Ba2Ta2O7 [Fd-3m] by r2SCAN => formation enthalpy -3.15 eV/atom